We ran GGA-PBEsol on monoclinic hafnia (P2₁/c, No. 14) and found that its lowest zone-center optical phonon frequency (negative if imaginary) is 116.0 cm-1.

When Li₂HfMoO₆ (R3, No. 146) is calculated with CHGNet 0.3.0 (machine-learned potential), the lowest zone-center optical phonon frequency (negative if imaginary) is 93.55 cm-1.